Simulation summary

* Ba2TiSnO6 in Fm-3m: rigid-ion Morse (force field) (remark: doubtful) energy of mixing from BaTiO3 and BaSnO3 in the P4mm structure -4.993 meV/atom